First-principles data

MnCoAs (P-62m) / PBE / density of states N(E) averaged over approximately EF ± 0.4 eV 0.666 states/eV per atom / spin polarization near the Fermi level -38.69 % / maximum atom-resolved spin moment 3.083 μB
SnNbS₄ (P3̄m1), substitutional Al on the Sn site, 1/4 substitution / optB88-vdW / density of states N(E) averaged over approximately EF ± 0.4 eV 0.463 states/eV per atom